First-principles data

Q: What does r2SCAN with spin–orbit coupling give for CaSe2 (C2/c)?
A: The spin splitting ΔE_VB is 0.00 meV, the linear-in-k valence-band spin-splitting parameter is 0.00 eV Å, the conduction-band spin splitting is 0.00 meV and the linear spin-splitting coefficient of the conduction band is 0.00 eV Å.

Q: What does r2SCAN give for Rh3Sr2Zn (R-3m, rhombohedral)?
A: The (ρλ)_max (worst transport axis) is 51.0 ×10⁻¹⁶ Ω m².

Q: What does r2SCAN give for CCoInNi2 (P4/mmm, tetragonal) (remark: metallic, and in good metals electrons carry most of the heat)?
A: The Pugh's ratio B/G is 2.38, the longitudinal wave speed c_L is 5.93 km s⁻¹, the S-wave velocity V_S is 3.08 km s⁻¹, the v_m is 3.45 km s⁻¹, the T_D is 457 K and the κ_ph,min is 1.3 W/m-K.

Q: What does r2SCAN give for B3Ce2Co7 (P6/mmm, hexagonal)?
A: The minimum Co–B interatomic distance is 2.04 Å, the NN Co–Co separation is 2.44 Å and the minimum Ce–Co interatomic distance is 2.86 Å.

Q: What does r2SCAN+rVV10 give for TlBa5I5 (C2/m)?
A: The minimum Tl–Ba interatomic distance is 3.33 Å and the minimum Ba–I interatomic distance is 3.51 Å.

Task: estimate the r2SCAN result for PRuTi (Pnma, orthorhombic).
Answer: absolute value of eQV_zz/h at the ruthenium nucleus 36.8 MHz, highest-frequency Ru NQR line 11.0 MHz, electric field gradient (EFG) V_zz at phosphorus nuclei 1.12 ×10²¹ V/m² and EFG asymmetry (P) 0.22

Task: estimate the r2SCAN shifted to the HSE06 gap result for AgBe2Cl6Na (C2/c, monoclinic).
Answer: threshold energy for direct absorption of 1 per micrometer 5.76 eV, computed onset–gap separation (E_onset − E_gap) 0.54 eV, threshold energy for direct absorption of 10 per micrometer 7.08 eV, direct absorption coefficient at 589 nm 0.00 per μm and limiting efficiency of a 0.5-micrometre-thick solar cell based on the direct absorption spectrum 0.0 %

Q: What does r2SCAN give for Li2MgSi (P-43m, cubic)?
A: The slope of E_g versus pressure is 7.1 meV/GPa, the computed hydrostatic deformation potential of the gap (dE_g/dlnV) is -0.33 eV, the computed direct band gap deformation potential ∂E_g,dir/∂ln V is -0.44 eV and the bulk modulus B is 47.0 GPa.